Computed values

According to HSE06 ΔSCF on HSE06+D3(BJ) geometries, a Mo atom (bonded to 5 S at 2.37 to 2.39 Å; 2.4 Å from the defect's centre; 2.9 Å into the monolayer MoS2 from the other interface) at an S vacancy (charge -2; spin moment 2 μB; 1.6 Å into the monolayer MoS2 from the interface) in a stack of amorphous Al2O3 on monolayer MoS2 (remark: atoms' shifts narrowly missed their lab check; one small model of the interface; the mean of any spin-split line) has a ΔE_B(Mo 3d) relative to the mean defect-free monolayer MoS₂ line of -1.68 eV.
According to PBEsol ΔSCF on r2SCAN geometries, Ti_Mo–Cl_S in 2H-MoS₂ (2H polytype, at the measured lattice, charge -1, atom: Mo with 5 S at 2.38 to 2.40 Å and 1 Cl at 2.47 Å, 2.5 Å from the defect) (remark: such values missed their lab check, which had only other elements) has a Mo 3d XPS chemical shift relative to the defect-free host of -0.37 eV.
At the r2SCAN ΔSCF level, a Mo atom (bonded to 1 C at 2.20 Å, 1 Si at 2.58 Å and 8 Mo at 2.58 to 3.19 Å; bonded to the added C; in the electrode's outer plane) at C on O's site (1.4 Å outside the electrode's outer plane) in a stack of Mo(110)/a-SiO₂/Mo(110) stack with 1.8 extra O atoms per nm² (remark: atoms' shifts narrowly missed their lab check; one small model of the interface; the stack has a lower, rebuilt form) shows a XPS binding-energy shift of Mo 3d from the same atom's defect-free value of -0.24 eV.
According to PBEsol ΔSCF on r2SCAN geometries, Mo_In–Mg_In in bixbyite In₂O₃ (charge +2, on the In site with 6 O at 2.18 Å and the In site with 6 O at 2.13 to 2.23 Å, atom: Mo with 6 O at 1.82 to 2.16 Å, part of the defect) (remark: such values missed their lab check, which had only other elements; less sure, as charge may have moved towards the hole) has a Mo 3d core-level binding energy shift relative to substitutional Mo on the In site in charge state +3 of -0.35 eV.